{"compound": "Li3NbS2Se2", "space_group": "Cmm2", "system": "biaxially strained by +0.8% in the (100) plane", "method": "r2SCAN meta-GGA", "computed bandgap [eV]": 2.78}
{"compound": "Mg3Y4Sn", "space_group": "R-3m", "system": "uniaxially strained by -2.4% along [11-20]", "method": "HSE06 hybrid DFT", "computed bandgap [eV]": 0.00}
{"compound": "Y2SnTe4", "space_group": "P1", "system": "ordered, space group P1", "method": "WC", "computed bandgap [eV]": 0.58}
{"compound": "Nb3VSi2Sn2", "space_group": "P-6m2", "method": "HSE06 hybrid DFT", "computed bandgap [eV]": 0.00}
{"compound": "RaAg2SiS4", "space_group": "I222", "method": "DFT (PBEsol)", "computed bandgap [eV]": 0.90}
{"compound": "Ba2ZnSn", "space_group": "Imm2", "method": "r²SCAN+SOC", "computed bandgap [eV]": 0.00}
{"compound": "K3SeO4F", "space_group": "I4/mcm", "method": "HSE06 hybrid DFT", "computed bandgap [eV]": 6.15}
{"compound": "CdZnO2", "space_group": "P3m1", "system": "+1% uniaxial strain along [1-100]", "method": "PBEsol+D3", "computed bandgap [eV]": 0.00}
{"compound": "La4Zn4Mg3In", "space_group": "Pm", "system": "constrained to the La4Zn4Al3In lattice", "method": "r2SCAN meta-GGA", "computed bandgap [eV]": 0.00}
{"compound": "ordered Ga0.75Al0.25P0.25As0.75", "space_group": "P3m1", "system": "+2% (10-10) biaxial strain, out-of-plane dimension fixed", "method": "GW (G0W0@PBEsol)", "computed bandgap [eV]": 1.37}
{"compound": "CoNiCuAl2", "space_group": "P3m1", "system": "at 12 gigapascals", "method": "DFT-LDA", "computed bandgap [eV]": 0.00}
{"compound": "Pb3Mg3SSe5", "space_group": "P3m1", "method": "r2SCAN meta-GGA", "computed bandgap [eV]": 0.79}
{"compound": "ordered Hg0.4Zn0.6Se", "space_group": "R3m", "method": "DFT (PBEsol)", "computed bandgap [eV]": 0.00}
{"compound": "SrZnGa2", "space_group": "Cmcm", "method": "vdW-DF-C09", "computed bandgap [eV]": 0.00}
{"compound": "NpNi2Si2", "space_group": "I4/mmm", "method": "OFR2", "remark": "not the ground state", "computed bandgap [eV]": 0.00}
{"compound": "NpP", "space_group": "Fm-3m", "method": "LDA (VWN)", "computed bandgap [eV]": 0.00}
{"compound": "TiRhCoPb", "space_group": "R3m", "system": "constrained to the TiRhCoSn lattice", "method": "DFT (PBEsol)", "remark": "doubtful: the gap is so narrow that the bands may be crossed or inverted", "computed bandgap [eV]": 0.09}
{"compound": "Bi2FeAlO6", "space_group": "P4/mmm", "method": "AM05", "computed bandgap [eV]": 0.00}
{"compound": "ordered In0.25Al0.75As0.25P0.25Sb0.5", "space_group": "I2_12_12_1", "system": "constrained to the InGa3AsPSb2 lattice", "method": "evGW0@r²SCAN", "computed bandgap [eV]": 1.64}
{"compound": "NaCl-type GaP", "method": "HSE12s", "computed bandgap [eV]": 0.00, "lab value": "GaP (zincblende, F-43m): band gap 2.27 eV (300 K)"}
{"compound": "ordered InP0.25Sb0.75", "space_group": "I-42m", "system": "constrained to the In4AsSb3 lattice", "method": "CAM-B3LYP", "computed bandgap [eV]": 2.19}
{"compound": "InAl2B2As5", "space_group": "P1", "system": "P1 order with 63% unlike pairs", "method": "MN15", "computed bandgap [eV]": 2.66}
{"compound": "ordered PtS0.5Se0.5", "space_group": "P-4m2", "method": "LAK", "computed bandgap [eV]": 0.65}
{"compound": "C5H13N3O3", "space_group": "P-1", "method": "rev-vdW-DF2", "computed bandgap [eV]": 3.74}